First-principles data

K4Pt2Se3Te in #8 was studied in DFT (r2SCAN) (remark: doubtful), where its average electron effective mass equals 0.49 m_0.

Within PET-OMat-S (machine-learned potential), a neutral vacancy on the Si sublattice in Cu2MnS4Si in #121 (32-atom cell, from the pure elements) is found to have a formation energy of 2.97 eV.

Within DFT (r2SCAN), a 2D sheet of Pt2S3Se in #10 (1 layer) is found to have an IP of 6.36 eV.

Within DFT (r2SCAN), a Pb atom occupying a Mg lattice site in Al3MgRu2 in #123 (1 in 9) is found to have an average DOS within approximately ±0.4 eV of the Fermi level of 0.235 states/eV per atom.

FeMnNi8Pt2 in #12 was studied in PBEsol+DMFT, where its long-time d-shell moment in the paramagnet (maximum over sites) equals 3.710 Bohr magnetons and its largest instantaneous d-shell moment m_inst equals 3.844 Bohr magnetons.

The neutral Sc self-interstitial in As4Sc5Se in #87 (30-atom cell) was studied in r2SCAN+SOC, where its average DOS within approximately ±0.4 eV of the Fermi level equals 0.429 states/eV per atom.

A 2D sheet of PdPt3Se8 in #166 (1 layer) was studied in TM, where its calculated E_gap equals 0.93 eV.

Within DFT (PBEsol), Co4Ni2PdPt5 in #1 is found to have an avg. distance from Pt to its 12 NNs of 2.664 Å.

O3PbTi in #11 was studied in r2SCAN+D3(BJ), where its average electron effective mass equals 0.89 m_0.

Cu2O8Sr5 in #139 was studied in hybrid DFT (HSE06), where its calculated largest energy gap near the Fermi level equals 1.961 eV and its calculated HOMO-LUMO gap equals 1.961 eV.

A neutral vacancy on the Cs sublattice (next to 4 As, 4 Ca, 4 Cs and 2 P) in AsCa2Cs2P in #99 (48-atom cell) was studied in DFT (r2SCAN), where its average displacement of first-nearest-neighbor atoms away from the defect site equals -0.088 Å and its maximum atomic displacement in the host lattice equals 0.344 Å.

Within MACE-MPA-0 (machine-learned potential), a neutral vacancy on the Zr sublattice (site 2 of 2) in MgSnZr6 in #187 (24-atom cell, from the pure elements) is found to have a formation energy of 1.84 eV.

A Mn atom occupying a Ti lattice site in ramsdellite O2Ti in #62 (1 in 16) was studied in hybrid DFT (HSE06), where its calculated largest energy gap near the Fermi level equals 3.591 eV, its calculated HOMO-LUMO gap equals 3.591 eV, its total magnetic moment per cell equals 3 Bohr magnetons and its largest local spin magnetic moment μ_spin equals 2.754 Bohr magnetons. As measured, undoped O2Ti (phase not stated) has a band gap of 3.2 eV (pure).

Within N12, a (010)-oriented surface of AsBiCa2Cd in #36 (8.1 Å film) is found to have a surface formation energy of 0.63 J m-2.

Within MACE-MPA-0 (machine-learned potential), a (100)-oriented surface of Fe5Rh in #12 (12.9 Å film) is found to have a surface formation energy of 2.43 J m-2.

A neutral vacancy on the Zn sublattice (next to 6 Sc and 3 Zn) in ScZn2 in #189 (27-atom cell, Sc-rich) was studied in DFT (PBEsol), where its formation energy equals 0.93 eV.

Within MVS, CFe2Mn in #14 is found to have a total magnetic moment per atom of 1.71 μB per atom.

A (110)-oriented surface of Ni2VZn in #123 (3.6 Å film) was studied in mBEEF, where its electron work function equals 4.50 eV.

CGe3Si6Sn2 in #5 was studied in DFT (PBEsol), where its energy of mixing ΔE_mix (reference states: Si6CGe5 and Si6CSn5, both in space group C2) equals 12.51 meV per atom.

An O atom occupying a S lattice site (2-fold site) in S4Tl4Zr in #12 (1 in 12) was studied in DFT-LDA (remark: doubtful: it includes the strain energy of another functional's geometry), where its ΔE_sub equals -2.19 eV.

Within SCAN, the (10-10) surface of Ti6Al2O in P-3m1 (9.9 Å film) (remark: doubtful: it includes the strain energy of another functional's geometry) is found to have a surface formation energy of 2.09 J m-2.

Within DFT (r2SCAN), a Sn atom occupying an As lattice site in AsIn6P5 in #6 (1 in 4) is found to have an a of 7.308 Å, a cell length b of 4.198 Å, a c of 10.34 Å, a mean dopant-site bond length (CN = 4) of 2.732 Å and a change in average atomic volume of 0.951 %.

Within DFT (PBEsol), As3In5PSb in #1 is found to have an enthalpy of formation of -0.17 eV atom⁻¹.

A Sb atom occupying a Ca lattice site in cubic CaO3Si perovskite (1 in 8) was studied in r2SCAN+D3(BJ) (remark: doubtful: the cell's symmetry or starting geometry may have kept it from a lower structure), where its ΔE_sub equals 9.97 eV.